Computed values

PET-MAD-S 1.6 (machine-learned potential) predicts that Al₂InSc₂N₅ in R3̄m (-1.2% equibiaxial strain in (112̄0)) has an energy relative to the unstrained cell of 4.675 meV/atom and a mean in-plane stress, positive in tension of -6.215 GPa.
GGA-PBEsol predicts that ordered In₀.₅Ga₀.₅N in P3m1 (+1.5% equibiaxial strain in (0001)) has an energy relative to the unstrained cell of 5.240 meV/atom and a mean in-plane stress, positive in tension of 4.374 GPa.
PBE+D3(BJ) predicts that ε-InSe (+2% equibiaxial strain in (0001)) has an energy relative to the unstrained cell of 4.670 meV/atom and a mean in-plane stress, positive in tension of 1.331 GPa.
SevenNet-0 (machine-learned potential) gives chalcopyrite GaCuSe₂ (-1.6% equibiaxial strain in (001)) an energy relative to the unstrained cell of 2.062 meV/atom and a mean in-plane stress, positive in tension of -0.923 GPa.
PET-OMAD-S (machine-learned potential) gives ordered GeSe₀.₃₇₅Te₀.₆₂₅ in Cm (-1.5% equibiaxial strain in (001)) an energy relative to the unstrained cell of 1.976 meV/atom and a mean in-plane stress, positive in tension of -0.868 GPa.
SevenNet-l3i5 (machine-learned potential) gives TiWZr₂Si₄ in Pm ([100] axis strained uniaxially by -0.8%) an energy relative to the unstrained cell of 0.715 meV/atom and a uniaxial stress, positive in tension of -1.795 GPa.
PET-MAD-S 1.6 (machine-learned potential) predicts that Hf5ZrN6 in P2/m (+1.12% shear strain between [010] and [001]) has an energy relative to the unstrained cell of 0.833 meV/atom and a shear stress of 1.999 GPa.
PET-OMat-S (machine-learned potential) predicts that TiZrPb₂O₆ in P4mm (+1.2% equibiaxial strain in (001)) has an energy relative to the unstrained cell of 1.059 meV/atom and a mean in-plane stress, positive in tension of 1.128 GPa.
PET-OMat-S (machine-learned potential) predicts that ScAlN2 in P4/mmm (+2% biaxial strain in the (110) plane) has an energy relative to the unstrained cell of 9.987 meV/atom and a mean in-plane stress, positive in tension of 7.545 GPa.
PET-OMat-S (machine-learned potential) gives Zr₂NbO₆ in P3̄m1 (+1% equibiaxial strain in (112̄0)) an energy relative to the unstrained cell of 2.543 meV/atom and a mean in-plane stress, positive in tension of 3.703 GPa.
MACE-MPA-0 (machine-learned potential) predicts that In₂CuSe₃Br in P1 (uniaxial strain ∥ [100]: +2%, transverse dimensions constant) has an energy relative to the unstrained cell of 1.049 meV/atom and a uniaxial stress, positive in tension of 0.570 GPa.
SevenNet-l3i5 (machine-learned potential) predicts that SnGe₃Si₈ in P3m1 ([0001] axis strained uniaxially by -1%) has an energy relative to the unstrained cell of 0.794 meV/atom and a uniaxial stress, positive in tension of -1.145 GPa.
SevenNet-0 (machine-learned potential) gives Sn8S2Se3Te3 in Pmm2 (+1% biaxial strain in the (010) plane) an energy relative to the unstrained cell of 0.779 meV/atom and a mean in-plane stress, positive in tension of 0.414 GPa.
PET-OMAD-S (machine-learned potential) gives vacancy-ordered double perovskite K2TiCl6 in Fm-3m (-1.6% uniaxial strain along [110]) an energy relative to the unstrained cell of 0.465 meV/atom and a uniaxial stress, positive in tension of -0.387 GPa.
PET-MAD-S 1.6 (machine-learned potential) gives ZrTaVSi6 in P2 (+1.5% uniaxial strain along [010], other dimensions held) an energy relative to the unstrained cell of 3.626 meV/atom and a uniaxial stress, positive in tension of 5.290 GPa.
GFN1-xTB (tight binding) gives ordered AlP₀.₂₅As₀.₇₅ in Pmm2 (+3% equibiaxial strain in (001)) an energy relative to the unstrained cell of 9.208 meV/atom and a mean in-plane stress, positive in tension of 2.173 GPa.
GGA-PBEsol predicts that BiMg₁₄LiO₁₆ in P4/mmm (+2% biaxial strain parallel to (001), zero out-of-plane strain) has an energy relative to the unstrained cell of 7.789 meV/atom and a mean in-plane stress, positive in tension of 6.320 GPa.
LDA predicts that rock-salt PbSe in Fm-3m (-1.6% uniaxial strain along [110]) has an energy relative to the unstrained cell of 0.930 meV/atom and a uniaxial stress, positive in tension of -0.848 GPa.
PET-OMat-S (machine-learned potential) gives a sheet of Mo3ReS8 (+1% biaxial strain in its plane) an energy relative to the unstrained cell of 2.672 meV/atom and a mean in-plane stress, positive in tension of 1.417 N/m.
PET-OMat-S (machine-learned potential) gives TlZn₃PAs₂ in P6̄m2 (-0.5% equibiaxial strain in (0001)) an energy relative to the unstrained cell of 0.343 meV/atom and a mean in-plane stress, positive in tension of -0.455 GPa.
GFN1-xTB (tight binding) predicts that Ti₂CN in R3̄m (+2% equibiaxial strain in (0001)) has an energy relative to the unstrained cell of 10.87 meV/atom and a mean in-plane stress, positive in tension of 8.475 GPa.
MACE-MPA-0 (machine-learned potential) gives TaAlS₄ in Cmmm ([100] axis strained uniaxially by -2%) an energy relative to the unstrained cell of 5.216 meV/atom and a uniaxial stress, positive in tension of -4.123 GPa.
PET-OMat-S (machine-learned potential) gives ordered ZnS₀.₅Se₀.₅ in P3m1 ([0001] axis strained uniaxially by -1.5%) an energy relative to the unstrained cell of 1.711 meV/atom and a uniaxial stress, positive in tension of -1.630 GPa.
GGA-PBEsol predicts that zinc blende HfC (uniaxial strain ∥ [001]: +3%, transverse dimensions constant) has an energy relative to the unstrained cell of 7.177 meV/atom and a uniaxial stress, positive in tension of 5.417 GPa.
GGA-PBE gives ZnGeN2 in R3m (+1.6% biaxial strain in the (0001) plane) an energy relative to the unstrained cell of 6.098 meV/atom and a mean in-plane stress, positive in tension of 4.886 GPa.
GGA-PBEsol predicts that ScLu₂YO₆ in R3 (-1% equibiaxial strain in (112̄0)) has an energy relative to the unstrained cell of 2.378 meV/atom and a mean in-plane stress, positive in tension of -2.468 GPa.
GGA-PBEsol gives ReCsN₂F₂ in C2/c ([100] axis strained uniaxially by +2%) an energy relative to the unstrained cell of 0.712 meV/atom and a uniaxial stress, positive in tension of 0.806 GPa.
MACE-MPA-0 (machine-learned potential) gives D022 Al₃Nb (+0.75% equibiaxial strain in (001)) an energy relative to the unstrained cell of 2.064 meV/atom and a mean in-plane stress, positive in tension of 2.800 GPa.
r²SCAN+D3(BJ) gives WSeTe in P6₃mc (-1.5% equibiaxial strain in (0001)) an energy relative to the unstrained cell of 6.500 meV/atom and a mean in-plane stress, positive in tension of -3.120 GPa.
LDA gives As₂S₃ in P1̄ ([100] axis strained uniaxially by -1.5%) (remark: doubtful: it includes the strain energy of another functional's geometry) an energy relative to the unstrained cell of 0.288 meV/atom.
PET-MAD-S 1.6+D3(BJ) (machine-learned potential) gives GaInO₃ in R3c (-3% equibiaxial strain in (112̄0)) an energy relative to the unstrained cell of 20.49 meV/atom and a mean in-plane stress, positive in tension of -10.57 GPa.
PET-OMat-S+D3(BJ) (machine-learned potential) predicts that Bi₂YO₄Cl in P4/mmm (+2.25% biaxial strain parallel to (110), zero out-of-plane strain) has an energy relative to the unstrained cell of 8.677 meV/atom and a mean in-plane stress, positive in tension of 3.571 GPa.